| Compound | System | Method | Remark | Out-of-plane polar cation-anion offset in cation plane 7 [Å] | Out-of-plane polar cation-anion offset in cation plane 8 [Å] |
|---|---|---|---|---|---|
| NiSi2/AlN/NiSi2 stack in short circuit ((0001)-oriented wurtzite film, Ni-terminated (001) electrodes) | 8 cation planes thick, fluorite-type NiSi2 strained to fit the film, abrupt single-domain model, polarized from bottom to top, with one N vacancy in the outermost layer at the bottom interface, one per 75 Å², neutral cell, planes counted from the interface that the polarization points away from | r2SCAN+rVV10 | not checked against measurements; an electrode reconstructed | 0.58 | 0.61 |